Q: What does DFT-HSE06 give for a sheet of TiIrBr6 [C2] (1 layer)?
A: The computed electronic band gap is 2.49 eV.

Task: estimate the PBE0@PBE result for a neutral O vacancy (4-fold site) in CsSbP2O8 [P-3] (36-atom cell).
Answer: computed width of the largest electronic gap close to E<sub>F</sub> 4.899 eV and computed gap between the highest occupied and lowest unoccupied levels 4.899 eV

Q: What does DFT (LDA) give for Zn replacing Au in AgAuCd<sub>2</sub> [Fm-3m] (25% Zn)?
A: The unit-cell edge length a is 6.530 Å, the avg. dopant–NN distance (8 neighbors) is 2.814 Å and the relative change in volume per atom is -0.421 %.

Q: What does DFT-PBEsol give for the (010) surface plane of IrO<sub>4</sub>Ti [Cmmm] (6.5 Å film)?
A: The workfunction is 6.03 eV.